{"formula": "5L-WS2 in the AbA-BcB-AbA-BcB-AbA configuration", "case": "stacking sequence read from the bottom up, capital letters denote anions", "xc": "rev-vdW-DF2 with spin-orbit coupling", "remark": "not checked against measurements", "CB edge position (0.53 of the way from the zone centre to K) vs. top vacuum level [eV]": -4.362, "wavefunction weight on layer 1 from the bottom at the conduction band edge Ec [%]": 10, "wavefunction weight on layer 2 from the bottom at the conduction band edge Ec [%]": 20, "wavefunction weight on layer 3 from the bottom at the conduction band edge Ec [%]": 38, "wavefunction weight on layer 4 from the bottom at the conduction band edge Ec [%]": 20, "wavefunction weight on layer 5 from the bottom at the conduction band edge Ec [%]": 10}
{"formula": "a 5-layer stack of BN in Ab Bc Cb Ba Ab stacking", "case": "sites lettered from the bottom, anions in capitals", "xc": "r²SCAN+rVV10", "remark": "not checked against measurements", "E_CBM(M) − E_vac (top side) [eV]": -1.188, "wavefunction weight on layer 1 from the bottom at the conduction band edge Ec [%]": 3, "wavefunction weight on layer 2 from the bottom at the conduction band edge Ec [%]": 12, "wavefunction weight on layer 3 from the bottom at the conduction band edge Ec [%]": 28, "wavefunction weight on layer 4 from the bottom at the conduction band edge Ec [%]": 38, "wavefunction weight on layer 5 from the bottom at the conduction band edge Ec [%]": 20}
{"formula": "5-layer stack of MoS2 in AbA CaC BcB CaC AbA stacking", "case": "stacking sequence read from the bottom up, capital letters denote anions", "xc": "r²SCAN+rVV10", "remark": "not checked against measurements", "CBM energy at the K point referenced to the top-surface vacuum level [eV]": -4.499, "wavefunction weight on layer 1 from the bottom at the conduction band edge Ec [%]": 0.00, "wavefunction weight on layer 2 from the bottom at the conduction band edge Ec [%]": 0.00, "wavefunction weight on layer 3 from the bottom at the conduction band edge Ec [%]": 100, "wavefunction weight on layer 4 from the bottom at the conduction band edge Ec [%]": 0.00, "wavefunction weight on layer 5 from the bottom at the conduction band edge Ec [%]": 0.00}
{"formula": "5-layer stack of WSe2 in AbA BcB CbC AcA CbC stacking", "case": "stacking sequence read from the bottom up, capital letters denote anions", "xc": "HSE06 on r²SCAN+rVV10 geometries", "remark": "not checked against measurements", "CB edge position (0.53 of the way from the zone centre to K) vs. top vacuum level [eV]": -3.620, "wavefunction weight on layer 1 from the bottom at the conduction band edge Ec [%]": 9, "wavefunction weight on layer 2 from the bottom at the conduction band edge Ec [%]": 24, "wavefunction weight on layer 3 from the bottom at the conduction band edge Ec [%]": 32, "wavefunction weight on layer 4 from the bottom at the conduction band edge Ec [%]": 27, "wavefunction weight on layer 5 from the bottom at the conduction band edge Ec [%]": 8}
{"formula": "5-layer stack of GaSe in AbbA BccB CaaC AbbA BccB stacking", "case": "stacking sequence read from the bottom up, capital letters denote anions", "xc": "rev-vdW-DF2 with spin-orbit coupling", "remark": "not checked against measurements", "vacuum-aligned CBM at the Gamma point (top-side vacuum reference) [eV]": -4.470, "wavefunction weight on layer 1 from the bottom at the conduction band edge Ec [%]": 19, "wavefunction weight on layer 2 from the bottom at the conduction band edge Ec [%]": 25, "wavefunction weight on layer 3 from the bottom at the conduction band edge Ec [%]": 25, "wavefunction weight on layer 4 from the bottom at the conduction band edge Ec [%]": 19, "wavefunction weight on layer 5 from the bottom at the conduction band edge Ec [%]": 12}